Calculated properties

Task: estimate the r2SCAN result for an extra Cl atom in amorphous Al60Ti40 (mean over cells, most stable site half filled in equilibrium with ideal Cl2 gas) (remark: not checked against measurements; a site's energy may be too low, if the glass itself settled; a most stable site has a host atom moved to another place, and a lower one may have been missed; the glass itself settled at a site, which makes this unsure; a learned potential made the glass).
Answer: log₁₀(p/bar) of the gas at 25 °C -14.5, log₁₀(p/bar) of the gas at 100 °C -9.7 and log₁₀(p/bar) of the gas at 400 °C -1.4

Task: estimate the RPBE on rescaled r²SCAN geometries result for one hydrogen atom introduced into the amorphous Ti47N33O20 structure (averaged over cells, 50% occupancy of the most stable site in equilibrium with ideal H2 gas) (remark: not checked against measurements; a learned potential made the glass).
Answer: log₁₀(p/bar) of the gas at 25 °C -2.8, log₁₀(p/bar) of the gas at 100 °C -0.9 and log₁₀(p/bar) of the gas at 400 °C 2.6

Q: What does RPBE on rescaled r²SCAN geometries give for an extra O atom in amorphous Cu50Zr50 (mean over cells, most stable site half filled in equilibrium with ideal triplet O2 gas) (remark: not checked against measurements; a site's energy may be too low, if the glass itself settled; a most stable site has a host atom moved to another place, and a lower one may have been missed; a learned potential made the glass)?
A: The log₁₀(p/bar) of the gas at 25 °C is -158.1, the log₁₀(p/bar) of the gas at 100 °C is -124.5 and the log₁₀(p/bar) of the gas at 400 °C is -65.1.

Q: What does r2SCAN give for one oxygen atom introduced into the amorphous Ni50Zr50 structure (model-averaged, half filling of the ground-state site, ideal triplet O2 gas) (remark: not checked against measurements; a site's energy may be too low, if the glass itself settled; a most stable site has a host atom moved to another place, and a lower one may have been missed; a learned potential made the glass)?
A: The log₁₀(p/bar) of the gas at 25 °C is -172.8, the log₁₀(p/bar) of the gas at 100 °C is -136.2 and the log₁₀(p/bar) of the gas at 400 °C is -71.5.